DFT results

T-phase (P42/nmc) ZrO2 (001) film with 12 layers of metal ions and vacuum on both sides, indices defined for lattice constants 3.6, 3.6, 5.2 Å, nothing adsorbed by one-shot HSE06 on r2SCAN+rVV10 orbitals and geometries (remark: this method missed its lab check; the k-mesh can miss a band edge) → IE from the bulk valence band edge (two-face mean) 8.90 eV